Simulation summary

harmonic transition-state theory on rev-vdW-DF2 predicts that N₂H₄(ads) → NH₂NH(ads) + H(ads) on Mo(321) at a CO precoverage of 9.0 nm⁻² (supercell area of 1.11 nm²) (remark: this method missed its lab check on clean surfaces' barriers; the layer has a lower arrangement that the search missed; counts from the reactant's rearranged layer; the search may have missed a lower arrangement of the layer; any barrier to entering the layer is left out) has a log10 of the reaction probability per collision from the gas (300 °C, if the layer doesn't block it) of 0.0.
rev-vdW-DF2 gives the decomposition of adsorbed AlH(CH₃)₂ to adsorbed AlH(CH₃) and CH₃ over Al/Ni-terminated NiAl(110) with 22.4 preadsorbed nickel atoms per square nanometer (supercell area of 0.94 nm²) (remark: this method puts whole depositions too far uphill; the surface itself rearranges; the program warned about an electronic state; the layer rearranges into a higher form than its reference, and a lower one may exist; an adsorbed state may be short-lived; it may split as it lands; the layer rearranges into a lower form than its reference) a reaction energy (each species adsorbed separately) of -0.17 eV.
rev-vdW-DF2 gives solid Mo(iPr-guan)(NtBu)2Cl (C2/c molecular solid, 4 f.u. in each primitive cell, hypothetical packing borrowed from the analogous tungsten compound) a density of 1.287 g/cm³ and a lattice constant along the unique axis of 9.479 Å.
HISS predicts that V_O + H near the interface of a-Al₂O₃ on a-InGaZnO₄ (d_int = 0.4 Å (in a-Al₂O₃, from interface #2)) (remark: one site in one model; the defect moves or rebonds away from this site; an unsure charge correction; a lower structure may be missing; the passivant doesn't stay bonded at the defect; its depth differs with its charge; not checked against measurements) has a binding energy (positive if bound) relative to a free H atom (Fermi level at mid-gap of amorphous InGaZnO4) of 4.39 eV and a binding energy (positive if bound) relative to a free H atom (Fermi level at the CBM of amorphous InGaZnO4) of 2.61 eV.
HSE06 on r²SCAN+rVV10 geometries predicts that a bilayer of BiTeBr (Te-Bi-Br from the bottom) in AbC BaC stacking (stacking written from the bottom layer up, anion sites capitalized) (remark: not checked against measurements) has a calculated band gap of 1.45 eV.
DD-PBE0 on HSE06 geometries predicts that a defect pair of a hafnium-on-gallium substitution and a missing gallium atom in beta-gallium oxide (C2/m) (charge 0, spin 1, on the Ga site with 4 O at a mean 1.84 Å and the Ga site with 4 O at a mean 1.84 Å, about C2h symmetry, nucleus: Hf with 6 O at 2.06 Å, part of the defect, 3.68 Å from the atom with the most spin) (remark: the isotropic part lacks core polarization) has an isotropic ¹⁷⁷Hf hyperfine coupling a of -0.46 MHz and an axial ¹⁷⁷Hf hyperfine coupling b (A∥ = a + 2b) of 0.06 MHz.
LC-ωPBE-D3(BJ)/SMD//B3LYP-D4 predicts that the aqueous cleavage of the Ga-P bond of Ga(OH)2(H2O)-PH2 (a cluster model of GaP) by HF (3 further explicit waters, etchant at 1 mol/L, direct path with no adduct) (remark: this method missed its lab check; the metal has fewer neighbors than in many solids, so may react far more easily than its film; the metal may hold too few waters; ωB97M-V's barriers on metals are below measured ones) has a Gibbs energy barrier at 25 °C (largest rise from the reactants or any minimum reached first, even off the path) of 60.4 kJ/mol and a log10 of the Eyring rate per bond in s⁻¹ (25 °C, 1 mol/L of etchant) of 2.2.
LAK on r²SCAN geometries gives a Zn atom (with a share of the trapped electrons; neighbours O at 1.91, 2.01 and 2.17 Å; nearest metal Ga at 2.39 Å; 1.48 Å from the defect) at an O vacancy with one H 3.5 Å away (charge -1; as H on metal; the missing O was bonded to 1 Ga and 3 Zn; the metals nearest to the vacant site are Zn at 1.5 Å, Ga at 1.7 Å, Zn at 2.0 Å, In at 3.3 Å and Ga at 3.5 Å) in a-InGaZnO (In:Ga:Zn = 3:2:1) (remark: such values missed their lab check; a learned potential made the glass; metals trap two of the electrons, and in HSE06 such forms are almost never as stable as charge +1; the sign means little, as η is near 1) a quadrupole coupling C_Q of ⁶⁷Zn of 28.1 MHz and a field-gradient asymmetry η of 0.93.
DFT-LDA predicts that polar orthorhombic (Pca21) HfO2 with La on 3.12% of the cation sites and P on 3.12% of the cation sites (stress-free, one quasi-random Hf30LaPO64 cell, single domain, axis 1 the long one and 3 along the polarization as counted from fluorite) (remark: not checked against measurements) has a piezoelectric constant e33 of -1.31 C/m², a piezoelectric constant e31 of -1.34 C/m², a piezoelectric constant e32 of -1.23 C/m², a piezoelectric constant e15 of -0.07 C/m² and a piezoelectric constant e24 of 0.74 C/m².
r²SCAN-D4/SMD//B3LYP-D4 predicts that OH⁻-mediated Si–Si scission of SiH₃-SiH₃ (a cluster representing silicon) in aqueous medium (1 additional explicit water molecule(s), etchant 1 mol/L, associative pathway) (remark: this method missed its lab check; with so few waters the barrier may be far off) has a Gibbs energy barrier at 25 °C (largest rise from the reactants or any minimum reached first) of 34.1 kJ/mol and a log10 of the Eyring rate per bond in s⁻¹ (25 °C, 1 mol/L of etchant) of 6.8.
r2SCAN meta-GGA gives an extra Ge atom in amorphous Mo2C (relaxed from the largest voids, mean over sites) (remark: this method missed its lab check; a learned potential made the glass; some hops end in hardly any well; some hops don't start from their lowest state; single hops understate the barrier to diffusion) a barrier of the easiest single hop of 1.86 eV and a solution energy at the easiest hop's saddle (against bulk Ge) of 3.04 eV.
r²SCAN+rVV10 predicts that a rhenium-on-aluminum substitution in tetragonal GaAlSb₂ (P4̄m2) (ordered alloy) has a distance from the Re atom to its nearest neighbour, Sb (charge +1) of 2.59 Å, a displacement of the Re atom from the lattice site (charge +1) of 0.06 Å, a distance from the Re atom to its nearest neighbour, Sb (charge 0) of 2.58 Å and a displacement of the Re atom from the lattice site (charge 0) of 0.03 Å.
r²SCAN+rVV10 predicts that a Mo vacancy near the interface of amorphous SiO2 on monolayer MoS2 (3.1 Å into the monolayer MoS2 from interface 1, at a site bonded to 6 S, Fermi level at the VBM of monolayer MoS2, against bcc Mo) (remark: one site in one model; a broken-symmetry spin state; not checked against measurements) has a formation energy (charge 0) of 7.49 eV.
rev-vdW-DF2//r²SCAN+rVV10 gives the reaction Ge-O-H* + Sn(NMe2)4 → Ge-O-Sn(NMe2)3* + HNMe2 (next cycle's ligand exchange; following O-H* + GeCl4 → O-GeCl3* + HCl and then O-GeCl3* + H2O → O-GeCl2(OH)* + HCl and then O-GeCl2(OH)* + H2O → O-GeCl(OH)2* + HCl and then O-GeCl(OH)2* + H2O → O-Ge(OH)3* + HCl; the grafted Ge is bonded to one O of the surface) on α-cristobalite SiO2(101) with 4.9 single silanols per nm² (1.63 nm² cell) (remark: not checked against measurements) an adsorption energy before reaction (negative if bound) of -1.59 eV, a reaction energy (from the separated reactants to the separated products) of -1.10 eV, a reaction energy (from the separated reactants to the separated products, at the best site found) of -1.36 eV, a reaction energy (from the separated reactants to the adsorbed products, before desorption) of -1.87 eV and a desorption energy of the gaseous product of 0.78 eV.
harmonic transition-state theory on optB88-vdW//rev-vdW-DF2 gives on Rh(100), the step Rh(cyclo-CCHCHCHCH)(a) → Rh(a) + cyclo-CCHCHCHCH(a) (remark: the same calculation in rev-vdW-DF2 missed its lab check on barriers; an adsorbate's ring lies on the surface, and has nearly left its metal; the saddle has no imaginary mode on a rigid slab) a log10 of the forward rate constant in s⁻¹ (200 °C) of 7.4, a log10 of the forward rate constant in s⁻¹ (300 °C) of 8.3 and a log10 of the forward rate constant in s⁻¹ (400 °C) of 9.0.
HSE06 + transition-state theory with a kT/h prefactor predicts that a Ge DB (Ge_2Si back-bonded) near SiO₂/relaxed Si₀.₂₅Ge₀.₇₅(001) (0.5 Å into the Si0.25Ge0.75 from interface 2, total charge 0, reaction: Ge• + HCl → Ge-Cl + H) (remark: one path at one site in one model; a route with other bond changes is lower; not checked against measurements) has a log10 of the zero-point-corrected forward rate per second (at 125 °C) of -1.3 and a log10 of the zero-point-corrected forward rate per second (at 400 °C) of 4.7.
HISS predicts that an O vacancy near the interface of amorphous Y2O3 on amorphous SiO2 (2.7 Å into the amorphous Y2O3 from interface 1, at a site bonded to 4 Y) (remark: one site in one model; the glass itself may hold the carrier; the same calculation in HSE06 missed its lab check) has a transition level above valence band of amorphous Y2O3 (0/-1) of 4.99 eV.
RPBE on r²SCAN geometries gives Mn on Ta's site in TaN (P-6m2) (rich limits set by the pure elements or spontaneous vacancies, ignoring other compounds) (remark: not checked against measurements) a solution energy (Ta-rich, Mn from bulk Mn) of 1.91 eV and a solution energy (N-rich, Mn from bulk Mn) of 0.02 eV.
r²SCAN ΔSCF predicts that a defect pair of a magnesium-on-boron substitution and a silicon-on-boron substitution in cubic boron nitride (charge 0, atom: N with 2 B at 1.51 Å, 1 Si at 1.64 Å and 1 Mg at 1.85 Å, 1.6 Å from the defect) (remark: such values missed their lab check) has a core-level N 1s binding-energy shift (relative to the perfect crystal) of -0.82 eV, an initial-state part of the N 1s shift (relative to the perfect crystal) of -1.06 eV and a final-state (screening) part of the N 1s shift (relative to the perfect crystal) of 0.24 eV.
ωB97M-V//ωB97X-D3(BJ) gives the gas-phase ligand exchange Rh(CH3)F5 + Al(CH3)3 → Rh(CH3)2F4 + Al(CH3)2F (remark: not checked against measurements; a species has a lower, rearranged form; a far lower saddle may exist; a species is a high-lying quartet, not what would really form) a transition-state enthalpy at 298 K (relative to the separated reactants, quartet path, step 2 of 2) of -391.3 kJ/mol.
transition-state theory with Eckart tunneling on ωB97M-V//ωB97X-D3(BJ) predicts that the protonolysis reaction MoH₃Cl(g) + H₂(g) → MoH₄(g) + HCl(g) (remark: this method missed its lab check on rates) has a log10 of the rate constant in cm³ molecule⁻¹ s⁻¹ (100 °C, high-pressure limit) of -29.9, a log10 of the rate constant in cm³ molecule⁻¹ s⁻¹ (200 °C, high-pressure limit) of -25.7, a log10 of the rate constant in cm³ molecule⁻¹ s⁻¹ (300 °C, high-pressure limit) of -22.9 and a log10 of the rate constant in cm³ molecule⁻¹ s⁻¹ (400 °C, high-pressure limit) of -21.0.
r2SCAN meta-GGA gives Cl migration by the interstitial mechanism in TiC (Fm-3m) (at rest Cl takes a site of C and pushes that atom out) (remark: not checked against measurements; the lowest interstitial has a host atom off its site, which may take a high barrier to reach; the small cell strains the saddle, raising its energy; a lower path may have been missed) a migration barrier for diffusion in three dimensions (without zero-point energy) of 5.98 eV and a migration barrier for diffusion in three dimensions (with zero-point energy) of 5.96 eV.
rev-vdW-DF2 with HSE06 band edges gives a copper-on-niobium substitution in B-niobium pentoxide (C2/c) (using elemental reference phases for the atomic chemical potentials) (remark: not checked against measurements) a formation energy with Fermi level in mid gap of 9.87 eV and a most stable charge with Fermi level in mid gap of -2 e.
ωB97M-V/C-PCM//B3LYP-D4 gives the aqueous cleavage of the Si-H bond of SiH(CH3)2-H (a cluster model of hydrogen-rich SiC or SiCO) by water (pure water, 3 explicit water molecules added, direct reaction, no adduct formed) (remark: this method missed its lab check; the change with temperature is unreliable) a log10 of the Eyring rate per bond in s⁻¹ (80 °C, in pure water) of -11.8 and a log10 of the Eyring rate per bond in s⁻¹ (160 °C, in pure water) of -8.8.
r²SCAN on r²SCAN+rVV10 geometries predicts that a free-standing (001) film of 6 cation layers cut from polar orthorhombic (Pca21) Hf0.5Zr0.5O2 (polar axis c, Hf and Zr in alternate planes, 1×2 cell, with 2 × (OH⁻ added on the positive face and H⁺ added on the negative face), doped with 1 Ta for Hf and 1 N for O per 53 Å² cell, dopants in the outermost cation layer at the polarization's positive face) (remark: the same calculation in r2SCAN+rVV10 missed its lab check; includes a lasting rearrangement of the host) has a segregation energy from the film's middle (negative if favorable) of -1.452 eV per Ta.
HSE06 ΔSCF on r²SCAN geometries gives an O atom (neighbours Zn at 1.94 Å (which has 4 O), Zn at 2.02 Å (4 O), In at 2.11 Å (5 O), In at 2.31 Å (5 O); 2.4 Å from the defect) at an O vacancy (charge +2; the missing O was bonded to 2 In and 2 Zn; nearest metals Zn at 2.3 Å, Zn at 2.4 Å, In at 2.4 Å, In at 2.7 Å and Zn at 2.9 Å) in amorphous In-Zn oxide (In:Zn = 1:5) (remark: not checked against measurements; a learned potential made the glass; without the cell's charged background, about 0.2 eV higher per unit of positive charge) a core-level O 1s binding-energy shift (relative to its element's mean in the defect-free film) of 0.52 eV.
PBEsol on rescaled r²SCAN geometries gives one boron atom introduced into the amorphous TaN structure (in one cell, at the highest saddle of the easiest endless path, with nearby atoms N 2.03, Ta 2.08, Ta 2.13, Ta 2.26, Ta 2.27, Ta 2.28, Ta 2.53 Å away, without zero-point energy) (remark: not checked against measurements; a most stable site has a host atom moved to another place, and a lower one may have been missed; for H in metallic glasses such barriers are mostly above the measured ones; a learned potential made the glass) an activation energy of diffusion of 3.53 eV.
transition-state theory on RPBE//r²SCAN+rVV10 gives the reaction Ga(CH3)3(g) → Ga(CH3)2* + CH3* (dissociative adsorption; Ga(CH3)2 goes to the Sb atom and CH3 to the In atom) at two bonded surface atoms (bare In and bare Sb) on clean InSb(110) (1.80 nm² cell) (remark: r2SCAN+rVV10 missed its lab check on barriers) a log10 of the rate of crossing the barrier in s⁻¹ (from the gas at 1 Torr, per free site, 300 °C) of -6.2, a log10 of the rate of crossing the barrier in s⁻¹ (from the gas at 1 Torr, per free site, 400 °C) of -5.3 and a log10 of the rate of crossing the barrier in s⁻¹ (from the gas at 1 Torr, per free site, 500 °C) of -4.6.
r²SCAN on HSE06 geometries predicts that a sodium-on-aluminum substitution in corundum (alumina) (charge -1, spin 1/2, about C1 symmetry, nucleus: O with 4 Al at 1.87 to 2.04 Å, 2.18 Å from the atom with the most spin) has a quadrupole coupling eQVzz/h of ¹⁷O of -4.57 MHz and a net spin on the atom (in its Voronoi cell) of 0.267 electrons.
LAK on r²SCAN geometries predicts that a Ga atom (bonded to 4 O; 3.28 Å from the defect) at interstitial H (charge -1; as H on metal; nearest metals Ga at 1.5 Å, Zn at 2.0 Å, Ga at 3.0 Å, Ga at 3.3 Å and Ga at 3.3 Å) in amorphous ternary oxide containing gallium and zinc in a mole ratio of 5 to 1 (remark: such values missed their lab check; a learned potential made the glass; usually not the lowest form at this charge; includes a lasting rearrangement of the glass) has a quadrupole coupling C_Q of ⁷¹Ga of 11.7 MHz.
DFT (PBEsol) predicts that monoclinic (P21/c) Hf0.5Zr0.5O2 with Sn on 6.25% of the cation sites (clamped to the polar phase's (001) plane at 0% biaxial strain, in its own lowest orientation, one quasi-random Hf15Zr15Sn2O64 cell) (remark: not checked against measurements) has an energy relative to the polar Pca21 film of -44.5 meV per formula unit.
r²SCAN ΔSCF predicts that an O atom (bonded to 3 Hf at 2.01 to 2.12 Å; 2.9 Å from the defect's centre; 3.4 Å into the monoclinic HfO2(001) from the electrode's outer plane) at N on O's site (1.7 Å into the monoclinic HfO2(001) from the electrode's outer plane) in a stack of monoclinic HfO2(001) between Ti3AlC(001) electrodes (remark: atoms' shifts narrowly missed their lab check; one small model of the interface; atoms move off their sites; the stack's own moments are left out) has a core-level O 1s binding-energy shift (relative to the same atom without the defect) of -0.15 eV.